DFT results

compound, symmetry, case, theory, result
Ca2SrHf2O7, I4/mmm, -, HISS+SOC, average electron effective mass 0.50 mₑ
orthorhombic Pb2SeTe, "Pmm2, orthorhombic", +1.6% strain applied along the [010] axis, HISS, average volume per atom 32.7 A^3/atom
KScS2, P-3m1, -, LDA, calculated lowest direct band-gap energy E_dir 1.934 eV
Ba3Ti2O7, Fmm2, -2.25% uniaxial strain along [010], r2SCAN, calculated lowest direct band-gap energy E_dir 3.092 eV